Q: What does r²SCAN+rVV10 give for a 3-layer stack of BN in Ab Ca Ab stacking (sites lettered from the bottom, anions in capitals)?
A: The in-plane lattice parameter a constrained to the monolayer value is 2.498 angstrom, the out-of-plane potential difference (top minus bottom, in vacuum) is 0.0 mV and the out-of-plane polarization P_2D (positive upward) is 0.000 pC/m.

Task: estimate the HSE06 hybrid DFT result for Si-site Ir in α-Si₃N₄ (on the 6c site with 4 N neighbours at a mean 1.74 Å, with the pure elements as reservoirs) (remark: a hybrid suits this metal reservoir poorly; not checked against measurements).
Answer: formation energy at the VBM for charge state -3 19.14 eV and formation energy at the VBM for charge state -4 24.13 eV

Q: What does r2SCAN meta-GGA give for an O atom (bonded to 3 In and 1 Zn; to 2 In and 1 Zn without the defect; 2.96 Å from the defect) at interstitial H (charge -1; as H on metal; nearest metals In at 1.7 Å, In at 3.1 Å, In at 3.3 Å, Ga at 3.6 Å and Zn at 3.7 Å) in amorphous indium gallium zinc oxide with an atomic ratio of In:Ga:Zn = 3:1:2 (remark: such values missed their lab check; a learned potential made the glass; usually not the lowest form at this charge)?
A: The ¹⁷O quadrupole coupling constant (C_Q) is -3.43 MHz and the EFG asymmetry parameter η is 0.44.

Q: What does detailed balance with unit sticking on RPBE//rev-vdW-DF2 give for AlI3 adsorbed on Al-terminated θ-CuAl2(001) (remark: the same calculation in rev-vdW-DF2 missed its lab check on binding energies; some starts fell apart, so it may be short-lived)?
A: The log10 of the desorption rate constant in s⁻¹ at 200 °C is 4.1, the log10 of the desorption rate constant in s⁻¹ at 300 °C is 6.3 and the log10 of the desorption rate constant in s⁻¹ at 400 °C is 7.8.

Task: estimate the r2SCAN meta-GGA result for a Ga atom (with a share of the trapped electrons; neighbours O at 1.86, 1.87 and 1.87 Å; nearest metal Ga at 2.58 Å; 1.6 Å from the defect) at an O vacancy (charge 0; the missing O was bonded to 2 Ga and 1 Zn; nearest metals Ga at 1.5 Å, Ga at 1.6 Å, Zn at 2.1 Å, Zn at 3.4 Å and Ga at 3.5 Å) in amorphous indium gallium zinc oxide with an atomic ratio of In:Ga:Zn = 1:2:1 (remark: not checked against measurements; a learned potential made the glass; with the core hole its sign may differ).
Answer: Ga 1s BE shift (initial state only) vs. mean Ga BE of the defect-free film 0.01 eV and initial-state Ga 1s core-level binding energy shift relative to the same atom in the defect-free structure 0.41 eV

Task: estimate the TASK result for amorphous In-Zn-O (In:Zn = 1:5) (remark: a learned potential made the glass; not checked against measurements).
Answer: mean electron effective mass, m_e* 0.258 mₑ

Q: What does r²SCAN+rVV10 give for polar orthorhombic (Pca21) HfO2 with Ce on 6.25% of the cation sites ((111) film at 0% biaxial strain, one quasi-random Hf30Ce2O64 cell, uniform polarization reversal with oxygen crossing the cation planes, through Pbcm) (remark: not checked against measurements)?
A: The polarisation switching barrier is 167.2 meV per formula unit, the energy of the polarization-reversed state with respect to the starting state, for a fixed dopant arrangement is -0.1 meV per formula unit, the half of the polarisation reversal 2P_s along the c-axis is 69.2 μC/cm2 and the spontaneous polarisation normal to the film surface, P_s,⊥ is 40.4 μC/cm2.

Q: What does r²SCAN ΔSCF give for a vacancy of O next to interstitial H in InGaZnO4 (P2/m) (Ga and Zn ordered in rows, charge +1, on the O site with 2 Ga at 1.88 to 2.15 Å and 2 Zn at 1.97 Å, atom: Ga with 1 H at 1.77 Å and 4 O at 1.89 to 2.09 Å, 1.8 Å from the defect) (remark: such values missed their lab check, which had only other elements)?
A: The Ga 2p binding energy shift with respect to the pristine bulk is 0.58 eV, the initial-state contribution to the Ga 2p core-level shift relative to the perfect crystal is 0.80 eV and the final-state term of the Ga 2p CLS (referenced to the defect-free bulk) is -0.22 eV.

Q: What does r2SCAN meta-GGA give for O interstitial in amorphous In-Ga-Zn-O (In:Ga:Zn = 5:1:6) (charge -1, with O bonded to Ga at 2.00 Å, Zn at 2.15 Å, In at 2.29 Å) (remark: a learned potential made the glass)?
A: The Bader charge on that O atom is -0.93 e.

Q: What does LAK on r²SCAN geometries give for an In atom (bonded to 6 O; to 5 O without the defect; 3.16 Å from the defect) at interstitial H (charge -1; as H on metal; nearest metals In at 1.8 Å, Ga at 2.4 Å, In at 2.6 Å, In at 3.2 Å and Zn at 3.4 Å) in amorphous indium gallium zinc oxide with an atomic ratio of In:Ga:Zn = 2:1:1 (remark: such values missed their lab check, which had only other elements; a learned potential made the glass; usually not the lowest form at this charge; includes a lasting rearrangement of the glass)?
A: The ¹¹⁵In NMR quadrupolar coupling parameter C_Q is -143 MHz.

Q: What does detailed balance with unit sticking on r²SCAN+rVV10//rev-vdW-DF2 give for the HF adsorbate on Rh(111) (remark: the same calculation in rev-vdW-DF2 missed its lab check on binding energies; the slab's lower magnetic state isn't used)?
A: The log10 of the desorption rate constant in s⁻¹ at 200 °C is 11.0, the log10 of the desorption rate constant in s⁻¹ at 300 °C is 11.3 and the log10 of the desorption rate constant in s⁻¹ at 400 °C is 11.5.

Task: estimate the DFT (PBEsol) result for Si-site Mg in MoSi₂ (I4/mmm) (remark: not checked against measurements).
Answer: E_f − E_f,min for Mg sites, Mo-rich limit bounded by zero native defect formation energy 0.00 eV, E_f − E_f,min for Mg sites, Si-rich limit bounded by zero native defect formation energy 2.91 eV and ΔE_f relative to the most stable Mg site (midpoint chemical potentials) 0.00 eV

Q: What does r²SCAN on r²SCAN+rVV10 geometries give for a C atom (in C9H24NO3Si, which has no bond to the surface; bonded to 2 H, O and C; 4.1 Å above the adsorbate-free surface's top heavy atom; one of 2 alike) of reacted (3-aminopropyl)triethoxysilane (turned into C9H24NO3Si (with H from the slab, with no bond to the surface)) on H/Ru(0001) (1 ML, fcc hollow) (coverage 0.63 per nm²) (remark: other products may be lower; the hole is probably overscreened in this small cell)?
A: The Q_Bader of C (final state, incl. core-hole charge) is -0.56 e and the Bader electron gain ΔN of the adsorbate in response to core ionization (overestimates the transferred charge) is 0.23.

Task: estimate the transition-state theory on rev-vdW-DF2//r²SCAN+rVV10 result for MoOCl4 adsorbed on a full inhibitor layer of butylphosphonic acid (bound by BuPO3H2 + OH* → PC4H10O3* + H2O; 5.4 per nm²), less one molecule per cell, on amorphous Al₂O₃ with 7.2×10¹⁴ OH/cm² (1.11 nm² cell) (remark: not checked against measurements; one patch of a glass that a learned potential made; the reference layer relaxed to a lower form; the slab has a lower form; with estimated vibrations).
Answer: Arrhenius parameter E_a of molecular desorption at 400 °C 0.68 eV, log10(k_des/s⁻¹) for molecular desorption at 250 °C 10.0, log10(k_des/s⁻¹) for molecular desorption at 400 °C 11.5 and log10(k_des/s⁻¹) for molecular desorption at 550 °C 12.4

Q: What does HSE06 + Boltzmann transport with a constant mean free path give for AlB2-type ScB₂ (r2SCAN structure) (remark: the same calculation in r2SCAN missed its lab check; a component's sign depends on the scattering that is assumed)?
A: The ordinary low-field Hall coefficient R_H for B ∥ a at 295 K (negative for electrons) is 0.459 ×10⁻¹⁰ m³/C, the weak-field ordinary Hall constant at 295 K for a c-axis field (positive if hole-like) is -1.08 ×10⁻¹⁰ m³/C and the ordinary R_H at 295 K (low-field limit, directional average, negative if electron-like) is -0.053 ×10⁻¹⁰ m³/C.

Task: estimate the vdW-DF2 result for acetic acid adsorbed on bare CoSi2(111), ending in a Si-Co-Si trilayer (coverage 0.91 per nm², intact) (remark: at best metastable, as a reacted form is lower in r2SCAN+rVV10).
Answer: shortest adsorbate–surface O–Si distance 1.96 angstrom